Computed values

Compound & Space group & Functional & Heat of formation [eV/atom] \\
\hline
HfP2S7 & C2 & r2SCAN+rVV10 & -0.70 \\
GaSr2H7 & P42/m & r2SCAN+rVV10 & -0.38 \\
KSeCN & P-1 & r2SCAN+rVV10 & -0.40 \\
ordered K0.5Na0.5SbS2 & P21 & r2SCAN+rVV10 & -0.81 \\
CdGeTe2 & R-3m & HSE06+D3 & -0.21 \\
In4Mg3Li4Cl14 & Cmmm & r2SCAN+rVV10 & -1.77 \\
Al3CuMgSb4 & P-43m & r2SCAN+rVV10 & -0.14 \\
Mn2KSbSe & I4mm & DFT (r2SCAN) & -0.77 \\
TlLiTeO3 & R3m & DFT (r2SCAN) & -1.26 \\
NaAuAs2I8 & C2 & DFT (r2SCAN) & -0.36 \\
Li4Be2AlGe & P-6m2 & DFT (r2SCAN) & -0.09 \\
PbCa3O4 & Pm-3m & hybrid DFT (HSE06) & -2.40 \\
K6AsOBr & F-43m & vdW-DF-cx & -0.90 \\
Rb3NO2I2 & C2 & r2SCAN+rVV10 & -1.36 \\
Ba4PtHg3 & P4/mmm & r2SCAN+rVV10 & -0.64 \\
RhSbAs & P21/c & r2SCAN+rVV10 & -0.57 \\